Calculated properties

| formula | space group | case | theory | result |
|---|---|---|---|---|
| rhombohedral Na2SnTeO6 | #146 | uniaxial strain ε = +2% along [0001] | PBEsol | strain energy 1.256 meV atom⁻¹; uniaxial stress σ (positive in tension) 1.502 GPa |
| orthorhombic cobalt monoboride (CoB) | #62 | ε_biax = +1.5% in the (010) plane | MACE-MPA-0 (machine-learned potential) | strain energy 3.485 meV atom⁻¹; average of the two in-plane principal stresses (tension taken as positive) 4.562 GPa |
| monoclinic sulfur(VI) oxide (SO3) | #14 | ε_biax = +2% in the (010) plane | PET-OMAD-S+D3(BJ) (machine-learned potential) | strain energy 0.639 meV atom⁻¹; average of the two in-plane principal stresses (tension taken as positive) 0.338 GPa |
| Co2FeSi | Fm-3m | -2.4% uniaxial strain along [001] | MACE-MPA-0 (machine-learned potential) | strain energy 2.216 meV atom⁻¹; uniaxial stress σ (positive in tension) -2.888 GPa |
| Pb2SnSSe2 | P-3m1 | -1% biaxial strain in the (10-10) plane | PET-MAD-S 1.6 (machine-learned potential) | strain energy 1.184 meV atom⁻¹; average of the two in-plane principal stresses (tension taken as positive) -0.715 GPa |
| kesterite-type CZGeS | - | ε_biax = +2% in the (100) plane | PBEsol | strain energy 4.466 meV atom⁻¹; average of the two in-plane principal stresses (tension taken as positive) 1.947 GPa |
| YSc2In2N5 | Cm | +1.5% biaxial strain in the (001) plane | r2SCAN | strain energy 6.143 meV atom⁻¹; average of the two in-plane principal stresses (tension taken as positive) 5.047 GPa |
| monoclinic elemental silicon (Si) | #12 | (001) plane strained biaxially by +4.5%, remaining dimensions unchanged | r2SCAN | strain energy 49.38 meV atom⁻¹; average of the two in-plane principal stresses (tension taken as positive) 7.679 GPa |
| rhombohedral zinc thioindate | #160 | ε_biax = +1.5% in the (0001) plane | PET-OMAD-S+D3(BJ) (machine-learned potential) | strain energy 3.339 meV atom⁻¹; average of the two in-plane principal stresses (tension taken as positive) 1.607 GPa |
| trigonal NiCu3In2 | #164 | (10-10) plane strained biaxially by +2.4%, remaining dimensions unchanged | MACE-MPA-0 (machine-learned potential) | strain energy 12.22 meV atom⁻¹; average of the two in-plane principal stresses (tension taken as positive) 5.107 GPa |
| tetragonal CaSnS2 | #123 | ε_biax = -3% in the (001) plane | B3LYP | strain energy 21.64 meV atom⁻¹; average of the two in-plane principal stresses (tension taken as positive) -4.745 GPa |
| orthorhombic MgZn3Se3Te | #38 | ε_biax = +3% in the (001) plane | LDA | strain energy 8.958 meV atom⁻¹; average of the two in-plane principal stresses (tension taken as positive) 1.897 GPa |
| tetragonal GeSi3C4 | #115 | uniaxial strain ε = -1.5% along [001] | r2SCAN | strain energy 2.434 meV atom⁻¹; uniaxial stress σ (positive in tension) -4.791 GPa |
| monoclinic Sn3Pb3S2Se4 | #5 | ε_biax = +1% in the (010) plane | AM05 | strain energy 1.648 meV atom⁻¹; average of the two in-plane principal stresses (tension taken as positive) 0.984 GPa |
| cubic Ba2ZnSeO6 | #225 | ε_biax = -1.2% in the (001) plane | vdW-DF3-opt1 | strain energy 1.716 meV atom⁻¹; average of the two in-plane principal stresses (tension taken as positive) -1.822 GPa |
| tetragonal Sr2FeO2F2 | #139 | uniaxial strain ε = -1.2% along [110] | PET-OMat-S (machine-learned potential) | strain energy 1.160 meV atom⁻¹; uniaxial stress σ (positive in tension) -2.030 GPa |